Calculated properties

[GGA-PBE] orthorhombic Ca2 Cd1 Pd1(010) surface [Amm2], 6.2 Å film: surface formation energy = 0.63 J/m²
[GGA-PBEsol] CuPt-ordered InGaP2(11-20) surface, 6.1 Å film (remark: doubtful: it includes the strain energy of another functional's geometry): surface formation energy = 0.78 J/m²